Simulation summary

GaAlN2 (space group P3m1), substitutional Sn on the Ga site (site 2 of 2), on 1 of 8 sublattice sites | MACE-MPA-0 (machine-learned potential) | substitution energy 2.03 eV
PtPdSi2 (space group Pmn2_1), substitutional Ge on the Si site (site 1 of 2), on 1 of 16 sublattice sites | LDA | substitution energy 0.34 eV